formula, symmetry, method, hole mass (harmonic mean over directions) [m_e], shear modulus (Hill average) [GPa], Young's modulus (Hill average) [GPa], Poisson's ratio (Hill average), longitudinal speed of sound in a polycrystal [km/s]
HgZn3S3Se, #38, DFT (PBEsol), 0.246, 26.46, 70.51, 0.333, 4.367